According to GGA-PBEsol, CsK2F3 (P-3m1, #164) has a low-frequency dielectric constant of 7.4.

According to GGA-PBEsol, PtSnS (Pca21) (remark: doubtful) has a low-frequency dielectric constant of 26.2.

At the r2SCAN meta-GGA level, Ca2ThTe4 (Cmmm) shows a low-frequency dielectric constant of 12.3.

At the r²SCAN+D4 level, B2Al4P3As3 (P3m1, #156) (remark: doubtful) shows a low-frequency dielectric constant of 10.4.

According to GGA-PBEsol, Sc5Ga3N8 (R-3m, #166) has a low-frequency dielectric constant of 45.9.

According to r2SCAN meta-GGA, NaH (P63/mmc) has a low-frequency dielectric constant of 9.2.

According to r²SCAN+D3(BJ), CN (Pnnm, #58) has a low-frequency dielectric constant of 6.5.

According to GGA-PBEsol, BaPbMo2O8 (I-4, #82) has a low-frequency dielectric constant of 28.8.